Formula & System & Method & Remark & net number of Rh atoms deposited per unit area per cycle at 100 °C [atoms/nm²] \\
\hline
rhodium thermal ALD on the Rh(111) surface by alternating Rh(acac)(CO)$_2$ and B$_2$H$_6$ pulses & doses: 10 Pa for 2 s then 100 Pa for 10 s, with 5 s purges, acac: acetylacetonate & a mean-field microkinetic model on optB88-vdW//rev-vdW-DF2 (worse than guessing on published processes) & this model missed its lab check; the model has no sink for the precursor's carbon, so any that stays limits growth; saturation is unsure, as dense layers rebuild the surface; no growth of Rh, with solid B favoured; that may be false, as this functional puts deposition too far uphill; not yet steady & 0.014 \\